Computed values

Q: What does GGA-PBEsol give for ZnLaScCd intermetallic [I-4m2] (using the MgLaScCd cell parameters)?
A: The mean density of states in a window of roughly ±0.2 eV centred on E_F is 1.329 states/eV per atom and the mean carrier speed at the Fermi energy is 2.397 10⁵ m/s.

Q: What does r²SCAN give for WC-type ZrSe?
A: The mean density of states in a window of roughly ±0.2 eV centred on E_F is 0.093 states/eV per atom.

Task: estimate the HSE06+D3(BJ) result for the zirconium titanium selenide ZrTiSe4 [P2/m] (uniaxial strain ε = -2% along [010]).
Answer: mean density of states in a window of roughly ±0.2 eV centred on E_F 0.061 states/eV per atom, energy relative to the unstrained structure 3.637 meV atom⁻¹ and uniaxial stress σ (positive in tension) -2.551 GPa

Q: What does HSE06 give for Ta2P3 [P-6m2] (on the lattice of Mo2P3)?
A: The mean density of states in a window of roughly ±0.2 eV centred on E_F is 0.371 states/eV per atom.

Task: estimate the LDA result for ZrZnGa2 [P4/mmm].
Answer: mean density of states in a window of roughly ±0.2 eV centred on E_F 0.268 states/eV per atom and mean carrier speed at the Fermi energy 8.358 10⁵ m/s

Q: What does HSE06 give for YNi4Ga intermetallic [Cmmm]?
A: The mean density of states in a window of roughly ±0.2 eV centred on E_F is 0.329 states/eV per atom.

Task: estimate the r²SCAN result for W3Te [Pm-3n] (on the lattice of Nb3Te).
Answer: mean density of states in a window of roughly ±0.2 eV centred on E_F 0.639 states/eV per atom

Task: estimate the OFR2 result for the strontium gold arsenide SrAu2As2 [I4/mmm].
Answer: mean density of states in a window of roughly ±0.2 eV centred on E_F 0.331 states/eV per atom

Q: What does HSE06 give for the zirconium selenide Zr2Se [P6_3/mmc] (+1.5% biaxial (11-20) strain at constant perpendicular cell length)?
A: The mean density of states in a window of roughly ±0.2 eV centred on E_F is 0.432 states/eV per atom, the energy relative to the unstrained structure is 8.397 meV atom⁻¹ and the direction-averaged in-plane stress σ_ip (positive for tension) is 4.081 GPa.

Task: estimate the HISS result for Ta2Mn [P21/m].
Answer: mean density of states in a window of roughly ±0.2 eV centred on E_F 0.600 states/eV per atom

Q: What does LDA give for B27 TiSi (shear strain of +1.12% between the [100] and [010] directions)?
A: The mean density of states in a window of roughly ±0.2 eV centred on E_F is 0.316 states/eV per atom, the energy relative to the unstrained structure is 0.924 meV atom⁻¹ and the tangential stress is 1.861 GPa.

Task: estimate the r²SCAN result for AlB4N4P [R3m] (+1.2% shear strain between [11-20] and [1-100]).
Answer: mean density of states in a window of roughly ±0.2 eV centred on E_F 0.017 states/eV per atom, energy relative to the unstrained structure 0.591 meV atom⁻¹ and tangential stress 2.040 GPa

Q: What does r2SCAN+SOC give for D019 Mg3Y [P63/mmc]?
A: The mean density of states in a window of roughly ±0.2 eV centred on E_F is 0.753 states/eV per atom.

Task: estimate the MS-B86bl result for Nb2Pd [P4/nmm] (on the lattice of V2Pd).
Answer: mean density of states in a window of roughly ±0.2 eV centred on E_F 0.684 states/eV per atom

Q: What does HSE06 give for MnP-type WP [Pnma]?
A: The mean density of states in a window of roughly ±0.2 eV centred on E_F is 0.279 states/eV per atom.

Q: What does LDA give for L21 NbRu2Al (uniaxial strain ε = -1.6% along [001])?
A: The mean density of states in a window of roughly ±0.2 eV centred on E_F is 0.089 states/eV per atom, the energy relative to the unstrained structure is 3.985 meV atom⁻¹ and the uniaxial stress σ (positive in tension) is -5.785 GPa.

Task: estimate the GGA-PBEsol result for NiAs-type AlAs [P63/mmc] (+2% uniaxial strain along [0001]).
Answer: mean density of states in a window of roughly ±0.2 eV centred on E_F 0.237 states/eV per atom, mean carrier speed at the Fermi energy 6.076 10⁵ m/s and uniaxial stress σ (positive in tension) 2.323 GPa

Task: estimate the LDA result for Ba2MnO2Cl2 [I4/mmm] (using the Sr2MnO2Cl2 cell parameters).
Answer: mean density of states in a window of roughly ±0.2 eV centred on E_F 0.323 states/eV per atom, spin polarization ratio near the Fermi energy -73.33 % and highest spin magnetic moment among all atomic sites 3.949 μB

Task: estimate the LDA result for Ti5Cu intermetallic [Cmmm].
Answer: mean density of states in a window of roughly ±0.2 eV centred on E_F 1.537 states/eV per atom

Task: estimate the GGA-PBEsol result for NiSn [P63/mmc] (on the lattice of AuSn).
Answer: mean density of states in a window of roughly ±0.2 eV centred on E_F 0.788 states/eV per atom, mean carrier speed at the Fermi energy 5.162 10⁵ m/s and highest spin magnetic moment among all atomic sites 0.000 μB

Q: What does SCAN give for RhCu2In intermetallic [I-4m2] (using the RhZn2In cell parameters)?
A: The mean density of states in a window of roughly ±0.2 eV centred on E_F is 0.470 states/eV per atom and the mean carrier speed at the Fermi energy is 5.951 10⁵ m/s.

Task: estimate the revTPSS result for the zirconium aluminum nitride Zr2AlN3 [Immm].
Answer: mean density of states in a window of roughly ±0.2 eV centred on E_F 0.249 states/eV per atom

Q: What does GGA-PBEsol give for TaRuAgNi [Pmmm]?
A: The mean density of states in a window of roughly ±0.2 eV centred on E_F is 0.222 states/eV per atom, the mean carrier speed at the Fermi energy is 3.684 10⁵ m/s, the G_Hill is 106.2 GPa, the Hill-averaged Young's modulus is 276.7 GPa, the Drude ħω_p (rms average over x, y and z) is 2.699 eV and the mean ρ_0 × λ over crystal directions is 36.92 10⁻¹⁶ Ω m².

Q: What does SCAN+rVV10 give for MgIr2Ga intermetallic [P4/mmm] (-0.75% (100) biaxial strain)?
A: The mean density of states in a window of roughly ±0.2 eV centred on E_F is 0.266 states/eV per atom, the mean carrier speed at the Fermi energy is 9.142 10⁵ m/s, the energy relative to the unstrained structure is 2.090 meV atom⁻¹ and the direction-averaged in-plane stress σ_ip (positive for tension) is -3.486 GPa.